Computed values

- one Mn atom on free-standing pristine monolayer 1H-TaS2, where it lands: rev-vdW-DF2 (remark: the spin state depends on the k-mesh) Hirshfeld moment of Mn 3.54 μB, net spin moment 4.43 μB
- Mn/1T-HfSe2 monolayer with one upper-face Se monovacancy (one Mn atom, no substrate), where it lands from above: r²SCAN+rVV10 (remark: the spin state depends on the k-mesh) Hirshfeld moment of Mn 4.43 μB, net spin moment 3 μB